| crystal | space group | method | result |
|---|---|---|---|
| Zn<sub>4</sub>MnSe<sub>5</sub> | R3m | r²SCAN shifted to the HSE06 gap | ordinary refractive index at 589 nm 2.62; refractive index for 589 nm light polarised parallel to the c-axis 2.60 |
| RbKMnCl<sub>4</sub> | P2<sub>1</sub>/m | r²SCAN+U+rVV10 shifted to the HSE06 gap | refractive index n along [010] at λ = 589 nm 1.62; refractive index (589 nm, nearly ⊥ bc plane) 1.64; RI at 589 nm (6° from the c axis) 1.64 |